{"compound": "a-Se₅₇In₂₀Ge₁₇Te₆", "method": "r²SCAN with HSE06's shift", "remark": "a learned potential made the glass; this method failed a lab check: Tauc gap, between like materials", "calculated Tauc gap [eV]": 1.44}
{"compound": "a-SnO₂-SiO₂ (molar ratio 76:24)", "method": "r²SCAN with HSE06's shift", "remark": "a learned potential made the glass", "calculated Tauc gap [eV]": 2.74, "n at 633 nm": 1.917}